- Mn5Sn7(110) surface in I4mm, outermost layer Sn, subsurface 2 Sn: DFT-r2SCAN work function φ 4.26 eV
- NbRuB in Pmma, (100) surface, ending in B over Nb: DFT-r2SCAN work function φ 4.03 eV
- YIr3Ga2(0001) surface in P6/mmm, outermost layer 3 Ir, subsurface YGa2: DFT-r2SCAN work function φ 5.28 eV
- BaFe2P2 in I4/mmm, (101) surface, ending in half a plane of Ba over Fe: DFT-r2SCAN work function φ 2.43 eV
- VPd2 in Immm, (110) surface, ending in VPd2 over VPd2: DFT-r2SCAN work function φ 4.56 eV
- La2RhAu in Amm2, (100) surface, ending in half a plane of LaRh over LaAu: DFT-r2SCAN work function φ 2.62 eV
- ZnMn2Te4(110) surface in Fd-3m, outermost layer a half layer of Te, subsurface ZnMnTe2: r²SCAN+rVV10 work function φ 5.12 eV
- Rh3P2 in P-4m2, (100) surface, ending in Rh2P over RhP: DFT-r2SCAN work function φ 4.89 eV
- V6ZnAl5(001) surface in Immm, outermost layer V2Al, subsurface Al: DFT-r2SCAN work function φ 4.09 eV
- LaNiGa2(001) surface in Cmmm, outermost layer La2Ga, subsurface Ni2Ga3: DFT-r2SCAN work function φ 2.58 eV
- Zr5CN4(10-11) surface in R-3m, outermost layer N, subsurface Zr and N: DFT-r2SCAN work function φ 3.67 eV
- Y4Ge3(100) surface in I-43d, outermost layer 2 Y, subsurface 2 Ge: DFT-r2SCAN work function φ 3.15 eV
- CaCo2As2(101) surface in I4/mmm, outermost layer a half layer of Ca, subsurface Co: DFT-r2SCAN work function φ 3.18 eV
- BaRuO4F(021) surface in P-1, outermost layer O, subsurface O, O, O and BaRuF: DFT-r2SCAN work function φ 5.53 eV
- Nb6RhPd(110) surface in Pm-3, outermost layer a half layer of Nb, subsurface RhPd: DFT-r2SCAN work function φ 4.08 eV
- WNiP2 in P63/mmc, (0001) surface, ending in P over W: DFT-r2SCAN work function φ 5.74 eV
- Hf2ZrPtAu2Al3 in Amm2, (010) surface, ending in Hf over Au: DFT-r2SCAN work function φ 3.68 eV
- Ge2AsTe4 in C2/m, (001) surface, ending in Te over Ge: r²SCAN+rVV10 work function φ 4.74 eV
- LaRh3(01-12) surface in R-3m, outermost layer 3 Rh, subsurface La: DFT-r2SCAN work function φ 3.72 eV
- NdMgPt(10-10) surface in P-62m, outermost layer Nd, subsurface Pt: DFT-r2SCAN work function φ 2.87 eV
- ScAg2In in Fm-3m, (111) surface, ending in Ag over In: DFT-r2SCAN work function φ 3.82 eV
- Y2Ru4IrB4(001) surface in Fmmm, outermost layer Ru2Ir, subsurface 2 B: DFT-r2SCAN work function φ 4.50 eV
- Ti6AuGa(111) surface in Pm-3, outermost layer Au, subsurface 3 Ti: DFT-r2SCAN work function φ 3.72 eV
- InZr4N3(10-11) surface in P6_3/mmc, outermost layer Zr, subsurface N (out of ZrN), In, Zr, Zr, Zr, N, N, ZrN, Zr, In, N and Zr: DFT-r2SCAN work function φ 2.99 eV
- Ba2FeNi2N2(001) surface in Cmce, outermost layer a half layer of Fe, subsurface Ba: DFT-r2SCAN work function φ 2.26 eV
- La2AgSi2 in C2/m, (001) surface, ending in Ag over La: DFT-r2SCAN work function φ 3.25 eV
- Zr4NbTe4(110) surface in I4/m, outermost layer Te, subsurface Zr: DFT-r2SCAN work function φ 3.45 eV
- Cs2Mo3As3 in P-6m2, (21-30) surface, ending in CsAs (out of CsAs2) over CsAs (out of CsMoAs), CsMo, Mo (out of MoAs) and As: r²SCAN+rVV10 work function φ 2.69 eV
- Sc6Al2O(111) surface in Fm-3m, outermost layer a half layer of O, subsurface Sc3Al: DFT-r2SCAN work function φ 3.74 eV
- Ba3O(001) surface in Cmme, outermost layer Ba, subsurface 2 Ba: r²SCAN+rVV10 work function φ 2.49 eV
- Ba6NiPd(0001) surface in P-31c, outermost layer 3 Ba, subsurface Ni: DFT-r2SCAN work function φ 2.40 eV
- Heusler Fe2VSi(111) surface, outermost layer V, subsurface Fe: DFT-r2SCAN work function φ 3.54 eV